DFT results

With GW (G0W0@r2SCAN), we obtain for Br1 Cl1 I1 Li3 in #9 a computed band gap of 7.0 eV.